beta-silicon nitride, substitutional hydrogen impurity at the nitrogen site, N 2c site on the threefold axis, neutral charge state, H relaxed off-site, defect concentration 1 × 10²⁰ cm⁻³ by HSE06 (partly with r²SCAN force constants) + T-matrix and Boltzmann transport (remark: the same calculation in r2SCAN missed its lab check; this method makes the pure crystal's conductivity far too high; rough, as an atom is too loosely held to be harmonic) → 300 K lattice thermal conductivity k_⊥c 59.3 W/m·K, κ_L ∥ c at 300 K 119 W/m·K
MgO (magnesium oxide), substitutional manganese impurity at the magnesium site, charge state +2, 3 unpaired electrons, free-carrier scattering neglected, defect concentration 1 × 10²⁰ cm⁻³ by PBEsol (partly with r²SCAN force constants) + T-matrix and Boltzmann transport (remark: the same calculation in r2SCAN missed its lab check on dopants that give free carriers; the defect's scattering is probably a little low; leaves out scattering by the defect's spin or reorientation) → 300 K lattice thermal conductivity with phonon MFPs boundary-limited to 20 nm 17.1 W/m·K, 300 K lattice thermal conductivity with phonon MFPs boundary-limited to 100 nm 26.8 W/m·K, 300 K lattice thermal conductivity with phonon MFPs boundary-limited to 1000 nm 36.0 W/m·K
AlSb (F-43m), Zn on Al's site, charge -1, no free-carrier scattering, 1e20 defects/cm³ by r²SCAN + T-matrix and Boltzmann transport (remark: this method missed its lab check on dopants that give free carriers) → lattice thermal conductivity at 300 K with defect scattering from the mass difference only 50.4 W/m·K
zinc-blende boron phosphide (F-43m, #216), substitutional oxygen impurity at the phosphorus site, 1E20 defects/cm3 of charge -1, O relaxes away from the ideal site, phonon scattering by carriers not included by HSE06 (partly with r²SCAN force constants) + T-matrix and Boltzmann transport (remark: the same calculation in r2SCAN missed its lab check on dopants that give free carriers; from a small supercell, whose images affect the defect strongly) → 300 K lattice thermal conductivity with phonon MFPs boundary-limited to 20 nm 25.5 W/m·K, 300 K lattice thermal conductivity with phonon MFPs boundary-limited to 100 nm 51.3 W/m·K, 300 K lattice thermal conductivity with phonon MFPs boundary-limited to 1000 nm 83.1 W/m·K
zinc-blende aluminum phosphide, vacant P lattice site, charge state +1, free-carrier scattering neglected by r²SCAN + T-matrix and Boltzmann transport (remark: this method missed its lab check on dopants that give free carriers; the defect's scattering is probably a little low; a lower structure may have been missed; this charge state may not be the stable one; rough, as an atom is too loosely held to be harmonic) → lattice heat conductivity for 1 × 10¹⁷ defects per cubic centimetre at 300 K 105 W/m·K, lattice component of the thermal conductivity at 300 K with 1 × 10¹⁸ defects per cm³ 98.8 W/m·K, phononic thermal conductivity at 300 K with 1 × 10¹⁹ defects per cubic centimetre 76.1 W/m·K, lattice thermal conductivity κ_L (300 K, 1e20 defects/cm³) 35.3 W/m·K, k_L (300 K, defect conc. 1e21 cm⁻³) 11.2 W/m·K
3C-silicon carbide, substitutional ruthenium impurity at the carbon site, neutral charge state by PBEsol (partly with r²SCAN force constants) + T-matrix and Boltzmann transport (remark: the same calculation in r2SCAN missed its lab check; may not be converged in the phonon mesh; from a small supercell, whose images affect the defect strongly) → lattice heat conductivity for 1 × 10¹⁷ defects per cubic centimetre at 300 K 480 W/m·K, lattice component of the thermal conductivity at 300 K with 1 × 10¹⁸ defects per cm³ 464 W/m·K, phononic thermal conductivity at 300 K with 1 × 10¹⁹ defects per cubic centimetre 381 W/m·K, lattice thermal conductivity κ_L (300 K, 1e20 defects/cm³) 182 W/m·K
α-gallium oxide, substitutional hafnium impurity at the gallium site, N_defect = 1e20 cm^-3, charge state +1, free-carrier scattering omitted by r²SCAN + T-matrix and Boltzmann transport (remark: this method missed its lab check on dopants that give free carriers; the defect's scattering is probably a little low) → 300 K lattice thermal conductivity k_⊥c 13.5 W/m·K, κ_L ∥ c at 300 K 14.3 W/m·K
rutile GeO2 (P42/mnm), In on Ge's site, charge -1, no free-carrier scattering, 1e20 defects/cm³, averaged over directions by r²SCAN + T-matrix and Boltzmann transport (remark: this method missed its lab check on dopants that give free carriers) → lattice thermal conductivity at 300 K with defect scattering from the mass difference only 49.8 W/m·K
AlN (aluminum nitride), substitutional antimony impurity at the aluminum site, charge state -2, free-carrier scattering neglected, defect concentration 1 × 10²⁰ cm⁻³, directionally averaged by HSE06 (partly with r²SCAN force constants) + T-matrix and Boltzmann transport (remark: the same calculation in r2SCAN missed its lab check on dopants that give free carriers; the defect's scattering is probably a little low; from a small supercell, whose images affect the defect strongly) → phonon thermal conductivity at 300 K with defect-induced force-constant changes but no mass difference 110 W/m·K
InP (indium phosphide), substitutional lead impurity at the indium site, charge state +1, free-carrier scattering neglected by PBEsol (partly with r²SCAN force constants) + T-matrix and Boltzmann transport (remark: the same calculation in r2SCAN missed its lab check on dopants that give free carriers; the defect's scattering is probably a little low) → lattice heat conductivity for 1 × 10¹⁷ defects per cubic centimetre at 300 K 51.0 W/m·K, lattice component of the thermal conductivity at 300 K with 1 × 10¹⁸ defects per cm³ 49.5 W/m·K, phononic thermal conductivity at 300 K with 1 × 10¹⁹ defects per cubic centimetre 41.5 W/m·K, lattice thermal conductivity κ_L (300 K, 1e20 defects/cm³) 24.7 W/m·K, k_L (300 K, defect conc. 1e21 cm⁻³) 11.2 W/m·K
C (Fd-3m), Mo on C's site, neutral, 2 unpaired electrons, 1e20 defects/cm³ by r²SCAN + T-matrix and Boltzmann transport (remark: this method missed its lab check; leaves out scattering by the defect's spin or reorientation) → lattice thermal conductivity at 300 K with defect scattering from the mass difference only 553 W/m·K, phonon thermal conductivity at 300 K with defect-induced force-constant changes but no mass difference 690 W/m·K
ZnInGaO4 (R3m), As on Zn's site, ordered model, charge +3, no free-carrier scattering, 1e20 defects/cm³ by HSE06 (partly with r²SCAN force constants) + T-matrix and Boltzmann transport (remark: the same calculation in r2SCAN missed its lab check on dopants that give free carriers; the defect's scattering is probably a little low; the real, disordered material conducts heat much less well) → 300 K lattice thermal conductivity k_⊥c 19.1 W/m·K, κ_L ∥ c at 300 K 13.4 W/m·K
zinc-blende GaAs (F-43m), Sn on Ga's site, charge +1, no free-carrier scattering, 1e20 defects/cm³ by PBEsol (partly with r²SCAN force constants) + T-matrix and Boltzmann transport (remark: the same calculation in r2SCAN missed its lab check on dopants that give free carriers; the defect's scattering is probably a little low) → phonon thermal conductivity at 300 K with defect-induced force-constant changes but no mass difference 34.5 W/m·K
wurtzite GaN (P63mc), interstitial Li, charge +1, no free-carrier scattering, 1e20 defects/cm³ by PBEsol (partly with r²SCAN force constants) + T-matrix and Boltzmann transport (remark: the same calculation in r2SCAN missed its lab check on dopants that give free carriers; the defect's scattering is probably a little low) → 300 K lattice thermal conductivity k_⊥c 153 W/m·K, κ_L ∥ c at 300 K 150 W/m·K
GaP (gallium phosphide), substitutional fluorine impurity at the phosphorus site, charge state 0, optimized geometry with off-center F, similar to an interstitial-vacancy complex by PBEsol (partly with r²SCAN force constants) + T-matrix and Boltzmann transport (remark: the same calculation in r2SCAN missed its lab check; rough, as an atom is too loosely held to be harmonic) → lattice heat conductivity for 1 × 10¹⁷ defects per cubic centimetre at 300 K 96.0 W/m·K, lattice component of the thermal conductivity at 300 K with 1 × 10¹⁸ defects per cm³ 89.2 W/m·K, phononic thermal conductivity at 300 K with 1 × 10¹⁹ defects per cubic centimetre 62.8 W/m·K, lattice thermal conductivity κ_L (300 K, 1e20 defects/cm³) 29.1 W/m·K, k_L (300 K, defect conc. 1e21 cm⁻³) 11.4 W/m·K
bixbyite In2O3 (Ia-3), F on O's site, charge +1, no free-carrier scattering, 1e20 defects/cm³ by HSE06 (partly with r²SCAN force constants) + T-matrix and Boltzmann transport (remark: the same calculation in r2SCAN missed its lab check on dopants that give free carriers; the change in the bonds probably reaches beyond the atoms calculated) → lattice thermal conductivity at 300 K with defect scattering from the mass difference only 12.8 W/m·K
zinc-blende boron arsenide, interstitial oxygen atom, neutral point defects, number density 1·10²⁰ cm⁻³ by PBEsol (partly with r²SCAN force constants) + T-matrix and Boltzmann transport (remark: the same calculation in r2SCAN missed its lab check; from a small supercell, whose images affect the defect strongly; rough, as an atom is too loosely held to be harmonic) → lattice thermal conductivity κ_L at 300 K with the defect modeled as a massless force-constant perturbation 210 W/m·K
zinc-blende GeSi (F-43m, #216), substitutional magnesium impurity at the germanium site, ordered supercell, q = 0, 2 unpaired spins by HSE06 (partly with r²SCAN force constants) + T-matrix and Boltzmann transport (remark: the same calculation in r2SCAN missed its lab check; leaves out scattering by the defect's spin or reorientation; the change in the bonds probably reaches beyond the atoms calculated; rough, as its electronic state depends on the k-points; the real, disordered material conducts heat much less well) → lattice heat conductivity for 1 × 10¹⁷ defects per cubic centimetre at 300 K 132 W/m·K, lattice component of the thermal conductivity at 300 K with 1 × 10¹⁸ defects per cm³ 127 W/m·K, phononic thermal conductivity at 300 K with 1 × 10¹⁹ defects per cubic centimetre 97.6 W/m·K, lattice thermal conductivity κ_L (300 K, 1e20 defects/cm³) 45.2 W/m·K, k_L (300 K, defect conc. 1e21 cm⁻³) 14.9 W/m·K
α-Al2O3 (R-3c), W on Al's site, charge +3, no free-carrier scattering, 1e20 defects/cm³, averaged over directions by r²SCAN + T-matrix and Boltzmann transport (remark: this method missed its lab check on dopants that give free carriers; the defect's scattering is probably a little low) → 300 K lattice thermal conductivity with phonon MFPs boundary-limited to 20 nm 9.83 W/m·K, 300 K lattice thermal conductivity with phonon MFPs boundary-limited to 100 nm 14.2 W/m·K, 300 K lattice thermal conductivity with phonon MFPs boundary-limited to 1000 nm 19.3 W/m·K
Si (silicon), substitutional fluorine dopant, q = +1, F relaxed off-site, no electron–phonon scattering by HSE06 (partly with r²SCAN force constants) + T-matrix and Boltzmann transport (remark: the same calculation in r2SCAN missed its lab check on dopants that give free carriers; from a small supercell, whose images affect the defect strongly; rough, as an atom is too loosely held to be harmonic; rough, as it relaxed to another structure than r2SCAN's; that move may be an artifact of one k-point; rough, as its distortion may be an artifact of one k-point) → lattice heat conductivity for 1 × 10¹⁷ defects per cubic centimetre at 300 K 168 W/m·K, lattice component of the thermal conductivity at 300 K with 1 × 10¹⁸ defects per cm³ 147 W/m·K, phononic thermal conductivity at 300 K with 1 × 10¹⁹ defects per cubic centimetre 91.3 W/m·K, lattice thermal conductivity κ_L (300 K, 1e20 defects/cm³) 30.9 W/m·K
Ge (germanium), substitutional zirconium dopant, 1×10²⁰ cm⁻³ neutral defects, Zr displaced from the lattice site after relaxation by r²SCAN + T-matrix and Boltzmann transport (remark: this method missed its lab check) → lattice thermal conductivity at 300 K with defect scattering from the mass difference only 58.9 W/m·K, phonon thermal conductivity at 300 K with defect-induced force-constant changes but no mass difference 29.0 W/m·K
c-boron nitride, substitutional chlorine impurity at the nitrogen site, defect charge +1, spin moment 1 μ_B, phonon-electron scattering not included by HSE06 (partly with r²SCAN force constants) + T-matrix and Boltzmann transport (remark: the same calculation in r2SCAN missed its lab check on dopants that give free carriers; the defect's scattering is probably a little low; leaves out scattering by the defect's spin or reorientation) → lattice heat conductivity for 1 × 10¹⁷ defects per cubic centimetre at 300 K 903 W/m·K, lattice component of the thermal conductivity at 300 K with 1 × 10¹⁸ defects per cm³ 882 W/m·K, phononic thermal conductivity at 300 K with 1 × 10¹⁹ defects per cubic centimetre 753 W/m·K, lattice thermal conductivity κ_L (300 K, 1e20 defects/cm³) 438 W/m·K, k_L (300 K, defect conc. 1e21 cm⁻³) 186 W/m·K
monoclinic hafnium oxide (P21/c, #14), substitutional arsenic impurity at the hafnium site, charge state -1, free-carrier scattering neglected, defect concentration 1 × 10²⁰ cm⁻³, directionally averaged by r²SCAN + T-matrix and Boltzmann transport (remark: this method missed its lab check on dopants that give free carriers; the defect's scattering is probably a little low; the host's anharmonic force constants fit less well than usual) → 300 K lattice thermal conductivity with phonon MFPs boundary-limited to 20 nm 4.92 W/m·K, 300 K lattice thermal conductivity with phonon MFPs boundary-limited to 100 nm 7.53 W/m·K, 300 K lattice thermal conductivity with phonon MFPs boundary-limited to 1000 nm 10.4 W/m·K
wurtzite BeO (P63mc), Mg on Be's site, neutral, 1e20 defects/cm³ by PBEsol (partly with r²SCAN force constants) + T-matrix and Boltzmann transport (remark: the same calculation in r2SCAN missed its lab check) → 300 K lattice thermal conductivity k_⊥c 205 W/m·K, κ_L ∥ c at 300 K 215 W/m·K